1. Hf$_2$ZrVSe$_8$ (#10), neutral missing Hf atom (site 1 of 2), calculated in a cell of 24 atoms: HSEsol total spin magnetic moment of the cell 1.183 μ_B, largest on-site spin moment 1.342 μ_B